Calculated properties

Q: What does r²SCAN give for WTiSi2O8 (Pmm2) ((2,2) superlattice)?
A: The density is 6.170 g/cm³, the mean distance to the nearest neighbour is 1.791 Å, the lattice constant a is 6.137 Å, the lattice constant b is 6.171 Å, the lattice constant c is 5.910 Å and the mean distance from W to its 6 nearest neighbours is 1.987 Å.

Q: What does HSE06 give for ZrKO3 (C2/m) (remark: doubtful)?
A: The hole mass (harmonic mean over directions) is 2.869 m_e.

Task: estimate the LDA result for NiCoW2 (I4/mmm).
Answer: net moment 0.00 μB per atom

Task: estimate the r²SCAN result for ZrNbMo2SiGe (P21) (2 + 2 superlattice).
Answer: volume 16.5 Å³ per atom